Computed values

formula & case & functional & remark & shortest bond length Ga-C [Å] & longest bond length Ga-C [Å] & shortest bond length Ga-O (to the surface) [Å] & longest bond length Ga-O (to the surface) [Å] & height above the adsorbate-free surface's top heavy atom [Å] \\
\hline
bare β-Ga2O3 (010) surface & Ga atom (in C4H10Ga; bonded to 2 C, and to 2 O of the surface) of reacted GaEt3 (split into C4H10Ga (on O) and C2H5 (on Ga)), coverage 0.73 per nm² & r2SCAN+rVV10 & the surface is metastable, as it has a lower form; other products may be lower & 1.96 & 1.98 & 1.92 & 1.98 & 1.5 \\